When CoPtO₂ in R3̄m is calculated with r2SCAN+U, the dip position in the reflection spectrum is 570 nm and the reflectance at the dip is 35 %. When TmRh3B in Pm-3m is calculated with r²SCAN, the Rh site magnetic moment without 4f moments is 0.16 Bohr magnetons. We ran r²SCAN on Ba2Cu15Zn2 in R-3m and found that its C_abs/V of a small sphere in water (400–700 nm) is 22 μm²/μm³ and its C_abs/V of a small sphere in water (700–1350 nm) is 2.9 μm²/μm³. When SrBiCuSe₃ in P2₁/m is calculated with r2SCAN+rVV10, the energy separation between the two highest valence bands is 0.25 eV. When BaPtGe in P213 is calculated with r²SCAN, the enthalpy of formation is -1.02 eV atom⁻¹. We ran r²SCAN on Na₂Sr₂TeO₆ in C2/m and found that its Bader volume averaged over Na sites is 9.8 Å³, its Bader volume averaged over Sr sites is 17.9 Å³, its Bader volume averaged over Te sites is 8.8 Å³ and its Bader volume averaged over O sites is 18.5 Å³. We ran r²SCAN on Bi(HF)(BF4)2F in P21/m and found that its r2SCAN-calculated gap in the absence of spin-orbit effects is 6.73 eV. We ran r²SCAN on Nb₄VGe₃ in I4/mcm and found that its principal EFG component V_zz at the Nb site is 1.72 ×10²¹ V/m², its EFG asymmetry parameter η at the Nb site is 0.28, its Nb NQCC (absolute value) is 13.3 MHz, its frequency of the uppermost Nb NQR line is 2.20 MHz, its principal EFG component V_zz at the V site is -4.02 ×10²¹ V/m² and its EFG asymmetry parameter η at the V site is 0.00.